DFT results

Calculations on RbNaAg2Te2 [No. 164] with HSE06 (remark: doubtful: two programs disagree under PBEsol) yield a lattice parameter c of 9.098 angstrom.
With r2SCAN, we obtain for Li3AgI4 [No. 38] a calculated band-gap energy of 3.4 eV.
With vdW-DF2, we obtain for Ir2Ni [P-3m1] (+0.75% biaxial strain in the (11-20) plane) a density of states within about 0.2 eV of the Fermi energy of 1.318 states/eV per atom and a mean Fermi velocity ⟨vF⟩ of 3.925 10⁵ m/s.
With vdW-DF-C09, we obtain for MgC2 [No. 136] (-0.75% biaxial strain parallel to (110)) a mh* (harmonic average over directions) of 1.380 mₑ.
With r2SCAN, we obtain for K4Cu2AsSb [No. 38] (uniaxial strain ε = -1% along [100]) a V/N of 30 Å^3/atom.
With PBEsol, we obtain for Y2Mn3FeSi4 [No. 115] a total magnetic moment per atom of 0.6 Bohr magnetons per atom.
With PET-OMat-S (machine-learned potential), we obtain for Sc4TeSe5 [No. 5] (+3.6% uniaxial deformation along [100], cell otherwise fixed) an E_strain of 8.886 meV/atom and a longitudinal stress in uniaxial tension (+) or compression (−) of 3.089 GPa.
With PBEsol, we obtain for Sc2CrMnCSi2 [No. 8] (ordered, space group Cm, 100% unlike pairs) a density of states within about 0.4 eV of the Fermi energy of 0.605 states/eV per atom, a spin polarization near EF of 3.63 % and a largest atomic spin magnetic moment of 0.469 μ_B.
Calculations on VAl12 [Im-3] with PET-OMat-S (machine-learned potential) yield a polycrystalline longitudinal sound velocity of 6.898 km s⁻¹, a transverse acoustic velocity vT in polycrystalline form of 3.856 km s⁻¹ and a Debye temperature from elastic constants of 499.7 K.
With r2SCAN, we obtain for ScAlPAs [No. 109] a ΔEf of -0.9 eV/atom.
With PET-OMat-S (machine-learned potential), we obtain for La2Pd4Pt2In [No. 12] a compression modulus of 110 GPa.
With r2SCAN, we obtain for Ti2CoNiSi2 [No. 160] (+3% biaxial strain parallel to (0001)) (remark: doubtful: the average over energy may be far from the value at the Fermi level itself, and can even change the other way) a density of states within about 0.2 eV of the Fermi energy of 0.744 states/eV per atom.
Calculations on ThSi2-type YSi2 [No. 141] with WC yield a density of states within about 0.2 eV of the Fermi energy of 0.402 states/eV per atom.
Calculations on TiNb3SSe7 [No. 156] with r2SCAN+D3(BJ) yield a density of states within about 0.4 eV of the Fermi energy of 0.487 states/eV per atom.
Calculations on MgGa2Te4 [No. 40] with r2SCAN yield a me* of 0.14 mₑ.
Calculations on Ti6CoPt [I4/mmm] (+2% biaxial strain in the (001) plane) with HSE06 yield an E_strain of 7.802 meV/atom and a direction-averaged in-plane stress σip (positive for tension) of 4.266 GPa.